Simulation summary

According to r2SCAN, L12 SnPt3 (Pm-3m) (-2.25% (110) biaxial strain) has a lowest optical phonon frequency at Γ (imaginary shown as negative) of 72.57 cm^-1.